crystal & system & functional & bond length H-Ti (at the defect) [Å] \\
\hline
w-AlN & Ti$_{Al}$–H$_{i}$ center, charge 0, Cs symmetry & RPBE at r²SCAN's lattice & 1.732 \\